DFT results

crystal  symmetry  system  method  remark  result
cubic Sc₂O₃  Ia-3, cubic  Cu interstitial (Cuᵢ)  G0W0 from r²SCAN + r²SCAN relaxation energies  a lower state may be missing; less sure for a partly filled d or f shell; the host's gap may be too narrow; not converged with the cell's size; not checked against measurements  transition level above valence band (+2/+1) 2.04 eV
magnesium–bismuth neutral-atom pair in isolation  -  lowest electronic state found, relative to the separate atoms  scalar-relativistic MP2  not checked against measurements  interaction energy (0.3 Å apart) 6065.9 eV; interaction energy (0.35 Å apart) 4107.1 eV; interaction energy (0.4 Å apart) 2881.7 eV; interaction energy (0.45 Å apart) 2066.5 eV; interaction energy (0.5 Å apart) 1508.7 eV; interaction energy (0.6 Å apart) 851.8 eV
(0001)-oriented β-Si₃N₄ with surface concentrations of 6.0 × 10¹⁴ NH₂/cm² and 6.0 × 10¹⁴ NH/cm²  -  N atom (bonded to H, and to N of the surface; accepting 2 H bonds from N) of intact adsorbed NH, coverage 0.67 per nm²  r²SCAN+rVV10  at best metastable, as a reacted form is lower  bond length N-H 1.02 Å; bond length N-N (to the surface) 1.46 Å; shortest hydrogen-bond length from H to its acceptor (accepted from N) 1.77 Å; height above the adsorbate-free surface's top heavy atom 0.4 Å
Pt(111) with a terrace F coverage of 8.4 nm⁻²  -  etch step *PtF3 + *F → PtF4(g) (the Pt is an adatom, and takes F from the terrace), 1.07 nm² cell  RPBE//r²SCAN+rVV10  not checked against measurements; its electronic state is in doubt  reaction energy (to the adsorbed products, before desorption) -0.31 eV; reaction energy (to the adsorbed product in its lowest form found) -0.48 eV
Cl_i in a-InGaZnO₄ (quench rate 270 K/ps)  -  at a site where it rests at charge -1 as a chloride ion, with Cl bonded to Zn at 2.39 Å, In at 2.53 Å, Ga at 2.57 Å, Fermi level at the conduction band minimum, against ½Cl2  hybrid DFT (HSE06)  a learned potential made the glass; not checked against measurements; one site in one model; includes a lasting rearrangement of the glass  formation energy (charge -1) -1.07 eV
the aqueous reaction H2O + Ge(OH)(GeH3)2(SiH3) → Ge(OH)2(GeH3)2 + SiH4  -  undissociated molecules at 1 mol/L in pure water, no explicit solvent  LC-ωPBE-D3(BJ)/SMD//B3LYP-D4  checked against only a few measurements  Gibbs energy of reaction at 25 °C -19.5 kJ/mol
Al(111) surface, no adsorbates or surface termination groups  -  reaction Mo(CO)6 → Mo(CO)5* + CO* (dissociative adsorption), 1.10 nm² cell  transition-state theory on r²SCAN+rVV10  this method missed its lab check on barriers  log10 of the rate of crossing the barrier in s⁻¹ (from the gas at 1 Torr, per free site, 100 °C) -5.6; log10 of the rate of crossing the barrier in s⁻¹ (from the gas at 1 Torr, per free site, 200 °C) -4.3; log10 of the rate of crossing the barrier in s⁻¹ (from the gas at 1 Torr, per free site, 300 °C) -3.5; log10 of the rate of crossing the barrier in s⁻¹ (from the gas at 1 Torr, per free site, 400 °C) -2.8; log10 of the rate constant of crossing the barrier in s⁻¹ (from the adsorbed state, 100 °C) 1.9; log10 of the rate constant of crossing the barrier in s⁻¹ (from the adsorbed state, 200 °C) 4.0
Si3Ge (P-4m2) with Bi on 12.5% of the Ge sites (1.5×10²¹ cm⁻³)  -  ordered alloy, periodic array of neutral dopants, at the undoped r2SCAN lattice, no spin-orbit coupling  HSE06 on r²SCAN geometries  not checked against measurements  dopant scattering potential for electrons (rms matrix element times cell volume, between states 1.14 Å⁻¹ apart and 0.20 eV from the band edge) 130 eV Å³
Si  -  pair made of a Fe interstitial and a H interstitial (Feᵢ–Hᵢ), charge +2, spin 3/2, about Cs symmetry, nucleus: Si with 4 Si at 2.35 to 2.41 Å and 1 Fe at 2.77 Å, 2.77 Å from the atom with the most spin, mean of 2 alike  hybrid DFT (HSE06)  -  net spin on the atom (in its Voronoi cell) -0.009 electrons; net s spin on the atom (in its PAW sphere) 0.002 electrons; net p spin on the atom (in its PAW sphere) -0.004 electrons; net d spin on the atom (in its PAW sphere) 0.002 electrons
the gas-phase insertion SiH2Cl2 + SiCl2 → SiH2ClSiCl3  -  -  PW6B95-D3(BJ)//ωB97X-D3(BJ)  the same calculation in ωB97M-V missed its lab check on activation energies  activation enthalpy at 298 K (from separated reactants, singlet path) 30.5 kJ/mol
amorphous hydrogenated silicon carbide (a-SiC:H) containing 42 at.% hydrogen (Si₄₀C₄₄H₆₀ model)  -  reaction Si-CH3 + HCl → Si-Cl + CH4 of one molecule with one Si-CH3 bond, at one 1.88 Å bond picked for a low transition state and as typical, with the attacked Si bonded to 4 C, and the leaving C to 3 H and 1 Si at angles of 106°, 108° and 120° to the bond, in the product  r²SCAN+rVV10  the glass is a bond-switching model  Bader charge of the attacked Si 2.80 e; Bader charge of the molecule's Cl -0.77 e
Al_S defect in a free-standing 2H-MoS₂ monolayer  -  -  r²SCAN+rVV10 + SOC  such values missed their lab check  transition level above valence band (-1/-2) 2.30 eV; transition level below conduction band (-1/-2) -0.57 eV; transition level relative to the vacuum level (-1/-2) -3.83 eV